Calculations on vacant P site near the interface of pseudomorphic In0.5Ga0.5P on GaAs(001) (In0.5Ga0.5P side of interface 1, d = 0.7 Å, NN = 3 Ga + 1 In) with TASK (remark: one site in one model; shallow levels aren't counted; includes a wider rearrangement of the stack) yield a most stable defect charge state with the Fermi energy at the valence-band maximum of GaAs of 1 e and a stable charge state at the CBM of GaAs of -3 e.